Relaxed structures from a DFT study of interstitial Co in InAl7N8 (Cm)

They can include metastable forms and reference structures, such as a clean host or a free molecule. Learned potentials proposed many of the starting structures, and made any amorphous part.

A periodic cell (Al28CoIn4N32, net moment 1 μB), relaxed in DD-RSH-CAM:
65
Lattice="-5.0701 6.3149 5.4776 5.0701 6.3149 -5.4776 -5.1002 6.3149 -5.4806" pbc="T T T"
Al -0.043 11.006 -8.199
N -0.742 9.47 -7.4
Al -2.631 9.459 -7.281
Al -2.472 12.536 -7.337
N -0.583 12.614 -7.297
Co -3.49 14.334 -6.272
N -2.991 6.332 -5.458
In -0.008 9.455 -5.452
N 2.097 9.473 -5.461
N -2.95 12.551 -5.453
In -5.094 18.918 -5.464
Al -0.053 6.312 -5.417
N 1.896 6.298 -5.44
Al -5.132 9.473 -5.43
N -3.182 9.456 -5.434
Al -0.045 12.61 -5.432
N -3.211 15.941 -5.416
Al -2.558 7.891 -4.509
Al 2.535 7.881 -4.545
N -5.762 7.993 -4.476
N -5.765 10.951 -4.468
Al -2.552 11.014 -4.51
N -0.674 11.149 -4.457
N -0.685 7.777 -4.444
Al -2.45 14.097 -4.355
N -5.837 14.315 -4.397
N -5.809 17.259 -4.443
N 1.904 7.857 -2.785
N -3.214 4.707 -2.698
Al -0.048 4.738 -2.713
N 1.871 4.719 -2.705
Al -5.115 7.904 -2.737
N -3.213 7.907 -2.712
Al -0.062 7.851 -2.681
N -3.192 11.039 -2.709
Al -5.086 11.066 -2.738
Al -0.044 11.071 -2.715
Al -5.133 14.225 -2.697
N -3.2 14.206 -2.654
N -0.794 6.266 -1.979
N -5.752 9.497 -1.987
Al -7.59 9.601 -1.953
N -0.73 12.626 -1.934
N -0.599 3.147 -1.8
Al -2.515 3.162 -1.804
Al -2.654 6.307 -1.828
Al -2.543 9.469 -1.821
N -0.644 9.499 -1.826
Al -7.594 12.649 -1.806
N -5.678 12.626 -1.794
Al -2.615 12.604 -1.786
N -3.176 6.317 0.027
In -0.06 6.34 -0.015
In -5.119 9.462 -0.004
N -3.006 9.463 0.012
Al -0.123 9.466 0.062
Al -2.543 4.751 0.931
Al -2.589 7.894 0.983
Al -2.575 11.034 0.963
Al -7.624 11.093 0.985
N -5.746 11.149 1.018
N -5.686 7.766 1.057
N -3.182 4.807 2.73
Al -5.078 7.868 2.807
N -3.189 7.877 2.801

A periodic cell (Al28CoIn4N32, charge -3), relaxed in DD-RSH-CAM with forces of up to 0.17 eV/Å left:
65
Lattice="-5.0701 6.3149 5.4776 5.0701 6.3149 -5.4776 -5.1002 6.3149 -5.4806" pbc="T T T"
Al -0.037 11.066 -8.109
N -0.75 9.486 -7.406
Al -2.631 9.472 -7.288
Al -2.518 12.656 -7.29
N -0.605 12.675 -7.262
Al -2.808 15.787 -7.315
In 4.962 6.348 -5.49
N 2.137 6.42 -5.46
In 0.004 9.404 -5.46
N -3.151 9.459 -5.452
In -5.08 12.58 -5.472
N -2.991 12.639 -5.485
N -3.334 15.777 -5.459
Al -5.103 9.49 -5.395
N 2.109 9.495 -5.436
Al -2.552 7.822 -4.572
Al -2.515 11.07 -4.563
N -0.644 11.166 -4.558
N -0.671 7.675 -4.542
Al 2.592 7.925 -4.494
Al -2.655 14.239 -4.534
N -5.707 8.043 -4.433
N -5.741 10.936 -4.412
N -5.663 14.209 -4.398
N -5.658 17.333 -4.351
Al -0.057 4.735 -2.772
N -3.169 7.843 -2.776
Al -0.018 7.801 -2.806
N -3.099 11.075 -2.82
Al -0.045 11.082 -2.805
N 1.854 7.824 -2.738
Al -5.116 7.99 -2.659
Al -5.128 14.221 -2.679
N -3.208 14.271 -2.687
N -3.242 4.709 -2.619
N 1.9 4.764 -2.627
Al -5.146 11.024 -2.557
N -6.074 9.447 -2.035
N -0.49 9.439 -2.026
N -0.674 12.65 -2.011
N -0.718 6.3 -1.935
Al -2.404 9.349 -1.917
Al -7.689 12.663 -1.853
N -5.839 12.717 -1.858
Al -2.539 12.703 -1.885
Al -2.507 3.173 -1.788
N -0.589 3.162 -1.773
Al -2.6 6.3 -1.825
Co -3.518 10.891 -0.789
N -3.141 6.338 0.037
Al -5.108 6.379 0.041
N -2.194 9.431 -0.048
In -5.193 9.479 -0.008
Al -0.291 9.455 0.039
Al -5.167 12.411 -0.039
N -8.172 12.626 -0.04
Al -2.451 7.911 0.938
Al -2.514 4.748 0.985
N -5.865 7.769 1.038
Al -7.828 11.038 0.966
Al -2.45 11.005 1.092
N -6.037 11.161 1.122
N -3.237 4.799 2.732
Al -5.111 7.924 2.715
N -3.215 7.936 2.717

A periodic cell (Al28CoIn4N32, charge -1), relaxed in DD-RSH-CAM with forces of up to 0.14 eV/Å left:
65
Lattice="-5.0701 6.3149 5.4776 5.0701 6.3149 -5.4776 -5.1002 6.3149 -5.4806" pbc="T T T"
Al -0.056 10.995 -8.212
N -0.734 9.471 -7.381
Al -2.62 9.47 -7.268
Al -2.489 12.566 -7.323
N -0.589 12.614 -7.31
Co -3.274 14.387 -6.034
N -3.375 16.313 -5.82
N -2.976 6.4 -5.458
N 2.124 9.483 -5.468
Al -0.07 6.295 -5.4
N 1.883 6.279 -5.375
In 0.022 9.432 -5.441
Al -5.126 9.482 -5.432
N -3.177 9.453 -5.427
N -2.878 12.498 -5.441
Al -0.029 12.564 -5.445
In -5.07 18.883 -5.444
Al -2.539 7.908 -4.495
Al 2.54 7.891 -4.525
N -5.761 7.99 -4.494
N -5.73 10.993 -4.504
Al -2.538 10.975 -4.5
N -0.665 11.115 -4.456
N -0.662 7.769 -4.418
N -5.872 14.346 -4.378
N -5.836 17.238 -4.444
Al -2.364 13.871 -4.15
N -3.224 4.673 -2.747
Al -0.068 4.729 -2.719
N 1.857 4.728 -2.687
Al -5.137 7.909 -2.749
N -3.237 7.906 -2.721
N 1.915 7.916 -2.746
N -3.207 11.038 -2.696
Al -5.101 11.066 -2.748
Al -0.039 11.065 -2.714
Al -5.139 14.219 -2.692
Al -0.032 7.864 -2.623
N -3.207 14.135 -2.518
N -0.803 6.255 -1.992
N -5.8 9.499 -2.01
Al -7.675 9.677 -2.012
Al -2.657 6.296 -1.871
N -0.709 9.498 -1.867
N -0.737 12.613 -1.912
Al -2.512 3.141 -1.817
N -0.595 3.134 -1.802
Al -2.578 9.457 -1.814
N -5.685 12.615 -1.787
Al -7.597 12.651 -1.812
Al -2.623 12.553 -1.692
N -3.168 6.318 -0.029
In -0.004 6.425 -0.032
In -5.212 9.405 -0.008
N -3.076 9.458 0.012
Al -0.085 9.467 -0.016
Al -2.509 4.787 0.873
Al -7.654 11.085 0.9
Al -2.61 7.897 0.972
Al -2.595 11.003 0.983
N -5.771 11.12 1.008
N -5.603 7.686 1.104
N -3.184 4.881 2.612
Al -5.035 7.852 2.845
N -3.169 7.894 2.815
